Simulation summary

a photodiode's simulation (drift-diffusion, with HSE06's gap and AMSET on r2SCAN's bands) gives CdZnGeSiAs4 (#82) (wavelength: 630, thickness: 500, diameter: 5, bias: 0, gap: HSE06, bands: semilocal) a photodetector bandwidth of 135.26 GHz, a QE (λ = 630 nm) of 99 %, an efficiency-bandwidth product of 133.41 GHz and a photodiode saturation current density of 20460.7 A/cm².

a photodiode's simulation (drift-diffusion, with HSE06's gap and AMSET on r2SCAN's bands) gives InSiSe3 (#12) a photodetector bandwidth of 23.77 GHz, an efficiency-bandwidth product of 23.45 GHz, a photodiode saturation current density of 6138.0 A/cm² and a QE (λ = 470 nm) of 99 %.

a photodiode's simulation (drift-diffusion, with HSE06's gap and carriers and r2SCAN's spectrum) predicts that CdZn2Ge3As2P4 (#122) (wavelength: 670, thickness: 2000, diameter: 20, bias: 3, gap: HSE06, bands: hse06) has a photodetector bandwidth of 34.72 GHz, a QE (λ = 670 nm) of 99 %, an efficiency-bandwidth product of 34.47 GHz and a photodiode saturation current density of 4888.8 A/cm².

a photodiode's simulation (drift-diffusion, with HSE06's gap and AMSET on r2SCAN's bands) predicts that SrNdGaGeO6 (#2) (wavelength: 248, thickness: 2000, diameter: 50, bias: 3, gap: HSE06, bands: semilocal) has a photodetector bandwidth of 6.37 GHz, a QE (λ = 248 nm) of 100 %, an efficiency-bandwidth product of 6.37 GHz and a photodiode saturation current density of 902.7 A/cm².

a photodiode's simulation (drift-diffusion, with HSE06's gap and carriers and r2SCAN's spectrum) gives Bi12SnO20 (#197) (wavelength: 248, thickness: 2000, diameter: 50, bias: 3, gap: HSE06, bands: hse06) a photodetector bandwidth of 0.90 GHz, a QE (λ = 248 nm) of 100 %, an efficiency-bandwidth product of 0.90 GHz and a photodiode saturation current density of 170.5 A/cm².

a photodiode's simulation (drift-diffusion, with HSE06's gap and AMSET on r2SCAN's bands) gives La2Mo3O12 (#15) a photodetector bandwidth of 0.12 GHz, an efficiency-bandwidth product of 0.12 GHz, a photodiode saturation current density of 10.2 A/cm² and a QE (λ = 193 nm) of 100 %.

a photodiode's simulation (drift-diffusion, with HSE06's gap and AMSET on r2SCAN's bands) predicts that orthorhombic LaInO3 (wavelength: 193, thickness: 2000, diameter: 50, bias: 3, gap: HSE06, bands: semilocal) has a photodetector bandwidth of 3.33 GHz, a QE (λ = 193 nm) of 100 %, an efficiency-bandwidth product of 3.33 GHz and a photodiode saturation current density of 484.8 A/cm².

a photodiode's simulation (drift-diffusion, with HSE06's gap and AMSET on r2SCAN's bands) predicts that TlGaAl2As4 (#82) (wavelength: 630, thickness: 600, diameter: 10, bias: 0.5, gap: HSE06, bands: semilocal) has a photodetector bandwidth of 57.50 GHz, a QE (λ = 630 nm) of 93 %, an efficiency-bandwidth product of 53.40 GHz and a photodiode saturation current density of 10306.5 A/cm².